DFT results

At the DFT-PBEsol level, CaMn$_2$SbBi (P3m1) (+1.6% uniaxial strain along [11-20]) shows a calculated band gap of 0.00 eV.

At the DFT-HSE06 level, ordered Sn$_{0.5}$Si$_{0.5}$P (P3m1) shows a calculated band gap of 1.35 eV.

At the DFT-r2SCAN level, Ga5AlN6 (Cm) shows a calculated band gap of 2.49 eV.

According to DFT-PBE, LaScAl$_2$O$_6$ (R32) has a calculated band gap of 3.69 eV.

According to DFT (LDA), cubic NaTaO$_3$ (+1.5% shear strain between [110] and [001]) has a calculated band gap of 2.19 eV. When unstrained NaTaO3 (orthorhombic, Pnma) is measured, the band gap is 4.1 eV (direct).

According to DFT-r2SCAN, Hf$_3$Si$_3$N$_8$ (P$\bar{6}$) has a calculated band gap of 2.79 eV.

According to DFT-HSE06, hexagonal BaZrSe$_3$ (P6$_3$/mmc) (remark: doubtful: the step to a band edge, which was taken from another method's bands, may not hold here) has a calculated band gap of 0.00 eV.

At the DFT-r2SCAN level, Li$_7$Pb$_2$ (Cmmm) (+1.5% uniaxial strain along [100]) shows a calculated band gap of 0.00 eV.